DFT results

gaseous NbCl5(NMe3)⁺, doublet, in loosely held pieces, cation of: pentachloro(trimethylamine)niobium; ωB97X-D3(BJ); shortest Nb–Cl distance: 2.228 Å; R_Nb–N: 4.998 Å